First-principles data

fluorite-type silicon dioxide in Fm-3m, No. 225 by MACE-MPA-0 (machine-learned potential) => total-energy difference E − E_P43212 1159 meV per atom